First-principles data

SiO2 (amorphous, low density), one Ne atom, at one cell's limiting aperture, a ring window of 8 Si and 8 O atoms, centered 2.29 Å from the closest atom of the undeformed glass, nearest contact Ne–O 2.51 Å by r2SCAN on r2SCAN+rVV10 geometries (remark: not checked against measurements; the glass is a bond-switching model) => gas permeation barrier, taken as the maximum insertion energy along the easiest path through the glass with respect to the free gas 0.22 eV, percolation barrier for diffusion through the glass, measured from the deepest site 0.27 eV
porous organosilicate glass (SiCOH) with two methyl groups to three Si (modelled as Si27C18O45H54), one Ne atom by rev-vdW-DF2 on r2SCAN+rVV10 geometries (remark: not checked against measurements; the glass is a bond-switching model; in some cells what the saddle joins is unconfirmed, or a lower path may be missing, or the top is approximate, as no saddle converged) => energy barrier for permeation from the gas phase to the highest saddle point on the most favourable path through the glass, median across 5 simulation cells -0.04 eV, 5-cell median of the bottleneck energy on the easiest diffusion path through the glass, relative to the most stable site 0.03 eV